DFT results

At the DFT-PBEsol level, the Gd-Sc-Cu compound GdScCu4 [#51] (periodic 1/1 multilayer) shows a magnetic moment of 1.19 μB/atom. According to WC, the Mn-Co-Ga compound MnCo3Ga2 [#65] has a magnetic moment of 0.73 μB/atom. According to OFR2, the Hf-Ta-Mn compound HfTaMn2 [#123] has a magnetic moment of 0.12 μB/atom. At the r²SCAN-L level, HfFeIr2Co2Al2 [#115] shows a magnetic moment of 0.75 μB/atom.